First-principles data

Calculations on CaMoO3 [#2] with r²SCAN+U yield a bulk over shear modulus of 2.12, a longitudinal sound speed of 7.52 km/s, a transverse sound speed of 4.04 km/s, a mean sound speed of 4.51 km/s, a Debye temperature of 586 K and a minimum lattice thermal conductivity of 1.7 W/(m K). Calculations on Ca3Au3Al8 [C2/m] with r2SCAN yield an electrons per atom (filled shells, Au 5d) of 9.6, a band centre from the Fermi level (filled shells, Au 5d) of -5.66 eV, an electrons per atom (filled shells, Al 3p) of 2.5 and a band centre from the Fermi level (filled shells, Al 3p) of -3.27 eV. With r2SCAN, we obtain for Cl13Mo6Na [#2] a r2SCAN gap without the coupling of 2.72 eV. Calculations on Br2Cl2PdTl2 [#65] with r²SCAN+rVV10 shifted to the HSE06 gap yield a refractive index at 589 nm (along a) of 2.27, a refractive index at 589 nm (along b) of 2.25 and a refractive index at 589 nm (along c) of 2.04. Calculations on BaLaAuSe2S [Cmcm] with r²SCAN+rVV10 yield a band centre from the valence band top (filled shells, Au 5d) of -3.62 eV, an electrons per atom (filled shells, Se 4p) of 4.9, a band centre from the valence band top (filled shells, Se 4p) of -2.04 eV, an electrons per atom (filled shells, S 3p) of 4.9 and a band centre from the valence band top (filled shells, S 3p) of -2.91 eV. With r2SCAN, we obtain for IrPt2V3 [#123] a calculated band gap of 0.00 eV. Calculations on Al2CaZn10 [#69] with r2SCAN yield a resistivity times mean free path along worst axis of 20.0 ×10⁻¹⁶ Ω m². Calculations on CuMg5Pt4 [#123] with r2SCAN yield an interband ε2 (0.5 eV) of 75, an interband ε2 (0.75 eV) of 37, an interband ε2 (1 eV) of 26, an interband ε2 (1.25 eV) of 23, an interband ε2 (1.5 eV) of 20 and an interband ε2 (2 eV) of 15. Calculations on IrLaRuSi2 [#119] with r2SCAN yield a reflectance (450 nm) of 39 %, a reflectance (550 nm) of 44 %, a reflectance (633 nm) of 44 % and a reflectance (650 nm) of 44 %. With r2SCAN, we obtain for Ca2Cu3Ga6 [P-62m] a resistivity times mean free path along worst axis of 31.6 ×10⁻¹⁶ Ω m². Calculations on BaInRh [#12] with r2SCAN yield a reflectance (450 nm) of 47 %, a reflectance (550 nm) of 51 %, a reflectance (633 nm) of 56 % and a reflectance (650 nm) of 55 %. With r2SCAN, we obtain for IrP2Zr6 [#189] a states at the Fermi level of 0.93 per eV per atom.